{"compound": "monoclinic As3H2NaO12Zn3", "space_group": "C2/c", "method": "r²SCAN", "mean Bader basin volume (Na) [Å³]": 8.6, "mean Bader basin volume (Zn) [Å³]": 9.0, "mean Bader basin volume (H) [Å³]": 1.2, "mean Bader basin volume (As) [Å³]": 7.5, "mean Bader basin volume (O) [Å³]": 14.2}
{"compound": "orthorhombic IrMg6", "space_group": "Cmcm", "method": "r²SCAN", "plasma frequency [eV]": 4.54, "rms Fermi velocity [×10⁵ m/s]": 6.01, "resistivity times mean free path [×10⁻¹⁶ Ω m²]": 15.5, "lowest plasma frequency [eV]": 3.69, "highest plasma frequency [eV]": 5.41, "resistivity times mean free path along best axis [×10⁻¹⁶ Ω m²]": 11.8}
{"compound": "triclinic CaO3V", "space_group": "P-1", "method": "HSE", "sizes of the largest moments within atomic spheres (V) [μB]": 0.77}
{"compound": "tetragonal Ir5MnRh2", "space_group": "I4/mmm", "method": "r²SCAN", "remark": "metallic, and in good metals electrons carry most of the heat", "bulk over shear modulus": 1.68, "longitudinal sound speed [km/s]": 5.49, "transverse sound speed [km/s]": 3.16, "mean sound speed [km/s]": 3.51, "Debye temperature [K]": 434, "minimum lattice thermal conductivity [W/(m K)]": 1.1}
{"compound": "monoclinic B3Li5Na4O9", "space_group": "C2/c", "method": "r²SCAN", "elastic constant (C46) [GPa]": -0.1}
{"compound": "orthorhombic Ba2MnP2", "space_group": "Ibam", "method": "r²SCAN+rVV10", "distance to the next valence band of its spin [eV]": 0.00}
{"compound": "rhombohedral H6IrNd", "space_group": "R-3m", "method": "HSE", "remark": "4f levels left out", "theoretical band gap [eV]": 3.12}
{"compound": "orthorhombic BNi2", "space_group": "Pnma", "method": "r²SCAN", "colour CIELAB (L*)": 79, "colour CIELAB (a*)": 4, "colour CIELAB (b*)": 6, "colour CIELAB (C*)": 7}
{"compound": "Cs6AuCl5", "space_group": "C2/m", "method": "r²SCAN+rVV10", "energy above hull [meV/atom]": 53, "cohesive energy [eV/atom]": 3.21, "density [g/cm³]": 3.85, "formation energy with spin-orbit coupling [eV/atom]": -1.941}
{"compound": "tetragonal AsBaCa2Sb", "space_group": "P4mm", "method": "r²SCAN+rVV10", "shear modulus [GPa]": 9.5, "Young's modulus [GPa]": 25.6, "Poisson ratio": 0.35, "density [g/cm³]": 3.49, "hydrostatic bulk modulus [GPa]": 27.3, "universal anisotropy index": 2.8}
{"compound": "monoclinic Ba2GaIr2", "space_group": "C2/c", "method": "r²SCAN", "mean Bader basin volume (Ba) [Å³]": 25.8, "mean Bader basin volume (Ir) [Å³]": 27.4, "mean Bader basin volume (Ga) [Å³]": 19.1}
{"compound": "monoclinic Ag3Br6Cl2Pd", "space_group": "C2/m", "method": "r²SCAN+rVV10", "electrons per atom (filled shells, Cl 3p)": 5.5, "band centre from the Fermi level (filled shells, Cl 3p) [eV]": -2.42}